Simulation summary

Crystal  Space group  Case  Functional  Remark  Shortest C–Mg bond length, q = 0 [Å]  C displacement from the ideal lattice site, charge state 0 [Å]  Shortest C–Mg bond length, q = -1 [Å]  C displacement from the ideal lattice site, charge state -1 [Å]  Shortest C–Mg bond length, q = -2 [Å]  C displacement from the ideal lattice site, charge state -2 [Å]
rutile MgF2  P42/mnm  C on F's site  DD-RSH-CAM  this charge state isn't settled  2.18  0.07  2.03  0.14  2.04  0.53